First-principles data

We ran SevenNet-0 (machine-learned potential) on HfZr₂PtS₈ [C2/m, no. 12] and found that its bulk modulus is 35 GPa.
When HgZnS₂ [Pmn2₁, no. 31] is calculated with DFT (r2SCAN), the calculated band gap is 0.87 eV.
We ran DFT (r2SCAN) on W [Im-3m] (+0.5% uniaxial strain along [111]) and found that its resistivity at 300 K is 5.0 μΩ cm. Experiment gives unstrained W (body-centered cubic, Im-3m) a resistivity of 5.5 μΩ cm.
When BeZnSeTe [P3m1, no. 156] (at p = 1.5 GPa) is calculated with DFT (PBEsol) (remark: without LO-TO splitting), the top optical phonon is 525 cm⁻¹.
We ran r²SCAN+SOC on MgGaTlSe₂Te₂ [C2, no. 5] (+1.5% shear deformation between [001] and [010]) and found that its energy relative to the unstrained cell is 0.421 meV/atom and its shear stress is 0.291 GPa.
We ran DFT (PBEsol) on MnSnNi₁₀ [C2/m, no. 12] and found that its lowest optical phonon at the zone centre (negative if imaginary) is 108.9 cm⁻¹.
We ran DFT (LDA) on Y₆Mg₂AlIn₃ [I4mm, no. 107] (keeping the Y₆Zn₂AlIn₃ lattice) and found that its calculated band gap is 0.00 eV.
We ran B3LYP on RbNa₂CuSe₂ [I4mm, no. 107] and found that its onset of strong absorption (10 per μm) is 4.434 eV, its reflectance at 589 nm is 11.06 %, its refractive index at 589 nm is 1.997, its extinction coefficient at 589 nm is 0.000, its refractive index at 193 nm is 1.903 and its extinction coefficient at 193 nm is 1.447.